DFT results

Calculations on cleavage through a sheet of Cu on Pt sites in the (111) plane of platinum in No. 225 (Cu areal density 3.72 nm⁻², i.e. 1 per 4 in-plane primitive cells, uncharged cell, interlayer spacing 2.27 Å at the cut) with DFT (r2SCAN) (remark: this method missed its lab check; a lower, probably false magnetic state was set aside) yield a segregation energy per Cu atom from the bulk to the relaxed fracture surface (negative for an embrittler) of 0.43 eV and a relative change in relaxed cleavage energy compared with the pristine crystal of 7.5 %.